ωB97M-V//ωB97X-D3(BJ) run on gas-phase dissociation MoCl2(NMe2)⁺ → MoCl(NMe2) + Cl⁺ (remark: not checked against measurements) finished: energy of dissociation at 0 K = 9.59 eV